First-principles data

NbMo2N3 [P6322] by GGA-PBEsol (remark: doubtful) → E_mix (ref. MoN and NbN, both P63/mmc) -10.09 meV per atom